Task: estimate the r²SCAN result for a neutral vacancy on the nitrogen sublattice (V_{N}) in cubic Ga2Ti3N (P4132, #213) (supercell size: 24 atoms).
Answer: density of states within about 0.4 eV of the Fermi energy 0.768 states/eV per atom